Crystal	Symmetry	Functional	Remark	Energy of mixing from AlP and GaP in the F-43m structure [meV/atom]
ordered Al0.75Ga0.25P	P-43m, #215	r²SCAN	-	2.694
ordered Al0.25Ga0.75P	P-43m, #215	DFT-LDA	doubtful: it includes the strain energy of another functional's geometry	3.056